Computed values

Sr8Al7 in P213, species: N2 | r2SCAN | energy released on N₂ uptake: 5.47 eV per molecule | first-step gravimetric N₂ capacity: 11 %
Ga₁₆Ni₇Ti₆ in Fm-3m, species: N2 | r2SCAN | energy released on N₂ uptake: 6.99 eV per molecule | first-step gravimetric N₂ capacity: 1.1 %